rhombohedral GaAl<sub>6</sub>P<sub>6</sub>As (space group R3m), Ga<sub>Al</sub><sup>0</sup> (site 5 of 6), supercell size: 42 atoms
functional: DFT-LDA
computed width of the largest electronic gap close to E<sub>F</sub>: 1.264 eV
computed energy gap between occupied and unoccupied states: 1.264 eV

SrAu2In (space group R-3m)
functional: r²SCAN
cell length a: 4.760 Å
unit cell dimension c: 15.52 Å

hexagonal Nb<sub>3</sub>GaC<sub>2</sub> (space group P6<sub>3</sub>/mmc)
functional: r²SCAN
density of states within about 0.4 eV of the Fermi energy: 0.288 states/eV per atom

LaO6SbSn (space group #149)
functional: GGA-PBEsol
electron effective mass: 0.45 m_e

tetragonal B<sub>5</sub>N<sub>4</sub>P (space group I-4)
functional: HSE
computed width of the largest electronic gap close to E<sub>F</sub>: 4.277 eV
computed energy gap between occupied and unoccupied states: 4.277 eV

LaFe4Cu3O12 (space group Im-3), neutral La-on-Cu antisite, 40-atom cell, from the pure elements
functional: OFR2
remark: doubtful: it includes the strain energy of another functional's geometry
ΔE<sub>f</sub>: -5.91 eV

Sc3Ru2NiSn3, (10-10) film, about 13 Å thick (on the ordered crystal's own axes), with Hf for the outermost Sc
functional: HSE
vacuum work function: 4.23 eV

triclinic Ag<sub>2</sub>HgGeTeSSe<sub>2</sub> (space group P1)
functional: SCAN+rVV10
remark: doubtful: it includes the strain energy of another functional's geometry
Ag<sub>2</sub>HgGeS<sub>2</sub>Se<sub>2</sub>–Ag<sub>2</sub>HgGeTe<sub>2</sub>Se<sub>2</sub> mixing energy (C2 endmembers as reference): 6.540 meV per atom

hexagonal Y<sub>6</sub>RuSb<sub>2</sub> (space group P-62m), (10-10) surface plane, t<sub>film</sub> = 7.0 Å
functional: PET-MAD-S 1.6 (machine-learned potential)
E<sub>surf</sub>: 0.97 J/m^2

Chevrel-phase NaMo<sub>6</sub>Se<sub>8</sub>, P<sub>Se</sub> (next to 4 Mo), on 1 of 16 sublattice sites
functional: HSEsol
density of states within about 0.4 eV of the Fermi energy: 0.301 states/eV per atom

MnTeMoO<sub>6</sub>, V<sub>Mo</sub><sup>0</sup> in a sheet, supercell size: 36 atoms
functional: HISS
remark: doubtful
E<sub>vac</sub> − E<sub>VBM</sub>: 7.85 eV

InBSb2 (space group P3m1), (11-20) surface, 8.1 Å film
functional: HSE
remark: doubtful: this k-mesh is coarse for a metal
electron affinity: 4.09 eV

tetragonal BaAuAl<sub>6</sub> (space group P4/mmm), Al<sub>i</sub><sup>0</sup>, supercell size: 32 atoms
functional: SCAN+rVV10
density of states within about 0.4 eV of the Fermi energy: 0.261 states/eV per atom

monoclinic Na<sub>6</sub>MgSn<sub>2</sub> (space group C2/m), (010) surface plane, t<sub>film</sub> = 10.9 Å
functional: GGA-PBEsol
E<sub>surf</sub>: 0.37 J/m^2

HgPF6Br (space group P1), sheet, 1 layer
functional: DFT-LDA
remark: doubtful
E<sub>vac</sub> − E<sub>VBM</sub>: 10.21 eV

monoclinic Mg<sub>2</sub>Cd<sub>4</sub>S<sub>2</sub>TeSe<sub>3</sub> (space group C2)
functional: PET-OMat-S (machine-learned potential)
E<sub>f</sub>: -0.67 eV atom⁻¹

monoclinic ScInGaN<sub>3</sub> (space group C2/m), H<sub>i</sub><sup>0</sup>, 24-atom cell, μ<sub>i</sub> = μ<sub>i</sub>(pure element)
functional: DFT-LDA
remark: doubtful: it includes the strain energy of another functional's geometry
ΔE<sub>f</sub>: 1.22 eV

monoclinic CsNaCdO<sub>2</sub> (space group C2/c)
functional: SevenNet-0 (machine-learned potential)
E<sub>f</sub>: -1.18 eV atom⁻¹

MnPd14Cu (space group P4/mmm)
functional: GGA-PBEsol
density of states within about 0.4 eV of the Fermi energy: 1.376 states/eV per atom
spin polarization ratio near the Fermi energy: 6.06 %
largest single-site spin moment (m<sub>max</sub>): 3.891 μB

Fe6B2Si (space group Immm), Os substituting for Fe (10-fold site), 1 in 24
functional: MACE-MPA-0 (machine-learned potential)
substitution energy: 0.59 eV

Pb3SnSe2Te2 (space group P4mm), Ag substituting for Sn, 1 in 4
functional: HSE
remark: doubtful: it includes the strain energy of another functional's geometry
substitution energy: 0.53 eV

HfWO5 (space group Cc), Ta substituting for W, 1 in 4
functional: mBEEF
net spin magnetisation per cell: 1 μB
largest single-site spin moment (m<sub>max</sub>): 0.610 μB

cubic CsTe<sub>2</sub>O<sub>6</sub> (space group Fd-3m), N<sub>i</sub><sup>0</sup>, supercell size: 36 atoms
functional: r²SCAN
largest displacement magnitude among host-lattice atoms: 1.609 Å

rhombohedral Ni<sub>3</sub>Si<sub>4</sub> (space group R-3m)
functional: SevenNet-l3i5 (machine-learned potential)
V/N: 12.9 Å³ per atom

trigonal AlNbCN (space group P3m1), (11-20) surface plane, t<sub>film</sub> = 6.4 Å
functional: HSE
computed band-gap energy: 0.85 eV

trigonal HgZn<sub>2</sub>Se<sub>2</sub>Te (space group P3m1), (11-20) surface plane, t<sub>film</sub> = 8.4 Å
functional: HSE
E<sub>vac</sub> − E<sub>VBM</sub>: 5.98 eV

tetragonal Fe<sub>3</sub>Al (triiron aluminide) (space group I4/mmm), (100) surface plane, t<sub>film</sub> = 4.0 Å
functional: HISS
computed band-gap energy: 0.00 eV
expt.: bulk Fe3Al (Fm-3m): band gap = 0 eV (metallic, no gap)

tetragonal TiSi<sub>4</sub>C<sub>5</sub> (space group I-4)
functional: DD-RSH-CAM
computed width of the largest electronic gap close to E<sub>F</sub>: 2.812 eV
computed energy gap between occupied and unoccupied states: 2.812 eV

MoPt2-type WPt<sub>2</sub>
functional: SCAN+rVV10
density of states within about 0.4 eV of the Fermi energy: 0.468 states/eV per atom

spinel zinc gallate (space group Fd-3m), Co<sub>Zn</sub>, on 1 of 4 sublattice sites
functional: DD-RSH-CAM
computed width of the largest electronic gap close to E<sub>F</sub>: 5.522 eV
computed energy gap between occupied and unoccupied states: 5.522 eV
net spin magnetisation per cell: 3 μB
largest single-site spin moment (m<sub>max</sub>): 2.741 μB

monoclinic NaLiMg<sub>4</sub>In<sub>2</sub>Se<sub>8</sub> (space group Pm)
functional: r²SCAN
average distance from Na to its 4 nearest neighbors: 2.743 Å
average distance from Li to its 4 nearest neighbors: 2.591 Å

In3Ga4AlP8 (space group Pm), neutral P vacancy (site 2 of 8), 32-atom cell, from the pure elements
functional: PET-OMat-S+D3(BJ) (machine-learned potential)
ΔE<sub>f</sub>: 3.57 eV